First-principles data

At the DFT-HSE06 level, Pt substituting for Zr in baddeleyite (O₂Zr) (charge +2, spin 1, about C1 symmetry, nucleus: Zr with 7 O at 2.05 to 2.28 Å, 3.72 Å from the atom with the most spin) (remark: hardly checked against measurements for such a metal; a lower, rearranged state exists; the isotropic part is numerically unsure by about 3 MHz; the isotropic part lacks core polarization) shows an isotropic hyperfine parameter a for zirconium-91 of -6.22 MHz.

According to PBEsol on HSE06 geometries, Y substituting for Zr in ordered Hf₀.₅Zr₀.₅O₂ (Pc) (polar orthorhombic phase, Hf and Zr in alternate (001) planes, charge 0, spin 1/2, about C1 symmetry, nucleus: Zr with 7 O at 1.98 to 2.27 Å, 3.12 Å from the atom with the most spin) (remark: a lower, rearranged state exists; the isotropic part is numerically unsure by about 3 MHz; the isotropic part lacks core polarization) has an isotropic hyperfine parameter a for zirconium-91 of 2.14 MHz.

At the r2SCAN on HSE06 geometries level, N on O's site next to a vacancy of O in ZrSiO4 (I41/amd) (charge 0, spin 1/2, about Cs symmetry, nucleus: Zr with 6 O at 2.07 to 2.27 Å and 1 N at 2.12 Å, 3.06 Å from the atom with the most spin) (remark: this charge is never the stable one; the isotropic part is numerically unsure by about 3 MHz; the isotropic part lacks core polarization; in a test radical the isotropic part was over 25% off the all-electron value) shows an isotropic hyperfine parameter a for zirconium-91 of 12.4 MHz.

At the DFT-HSE06 level, N on O's site next to Zr on Al's site in α-Al2O3 (R-3c) (charge -1, spin 1/2, about C1 symmetry, nucleus: Zr with 1 N at 2.06 Å and 5 O at 2.07 to 2.22 Å, part of the defect and with the most spin) (remark: hardly checked against measurements for such a metal; much of the isotropic part may be the PAW potential's error; the isotropic part is numerically unsure by about 3 MHz; the orbital term is left out, and may be large; the isotropic part lacks core polarization) shows an isotropic hyperfine parameter a for zirconium-91 of 137 MHz.